Calculated properties

At the rev-vdW-DF2 level, atomic P on the tetragonal WSi2(112) surface terminated by Si (1.2 P atoms/nm², most stable site) shows a height of P above the clean surface's top atoms of 1.09 Å, a distance from P to the nearest Si of 2.20 Å, a distance from P to the nearest W of 2.61 Å and a Bader charge of P of -0.99 e.